Simulation summary

r2SCAN predicts that boron carbide (B$_{13}$C$_2$) has a magnetization M of 0.00 μB/atom.